{"compound": "InGaP2", "space_group": "R3m", "system": "Ge substituting for P (next to 1 Ga and 3 In), 25% Ge", "method": "HSEsol", "remark": "doubtful", "total spin magnetic moment of the cell [μ_B]": 0.000, "largest local magnetic moment (spin contribution) [μ_B]": 0.000}
{"compound": "wurtzite indium(III) phosphide", "space_group": "P6₃mc", "system": "(10-10) face, t_film = 14.6 Å", "method": "HSE06@PBE", "ionization potential [eV]": 5.54, "expt.": "InP (F-43m): ionisation energy = 5.85 eV"}
{"compound": "alpha-lead monoxide", "space_group": "P4/nmm", "system": "2D form, 4 ML", "method": "rev-vdW-DF2", "cleavage energy Ecl [J/m2]": 0.29}
{"compound": "NbNiAl2", "space_group": "I-4m2", "method": "DFT-r2SCAN", "remark": "doubtful: it includes the strain energy of another functional's geometry", "formation energy per atom [eV per atom]": -0.27}
{"compound": "monoclinic sodium nickelate", "system": "(100) face, t_film = 10.0 Å", "method": "DFT-PBEsol", "largest local magnetic moment (spin contribution) [μ_B]": 0.691}
{"compound": "HfSiN2O", "space_group": "P21", "system": "Ga substituting for Si, 1 in 6", "method": "DFT-r2SCAN", "calculated max. energy gap near EF [eV]": 3.823, "calculated energy gap between occupied and unoccupied states [eV]": 0.271}
{"compound": "Al₃InO₆", "space_group": "R3", "system": "neutral Al-site vacancy (V_Al) (site 1 of 3), supercell size: 40 atoms, reference: pure elements", "method": "MACE-MPA-0 (machine-learned potential)", "defect formation energy [eV]": 10.92}
{"compound": "In6As5Sb", "space_group": "P3m1", "method": "DFT-r2SCAN", "formation energy per atom [eV per atom]": -0.34}